Calculated properties

P at the Σ9 (114)[1-10] symmetric tilt grain boundary in bcc Mo, 1.19 solute atoms per nm²
functional: r²SCAN
remark: this method missed its lab check
min. E_seg, E(most stable segregation site) − E(most stable site in bulk Mo): -2.12 eV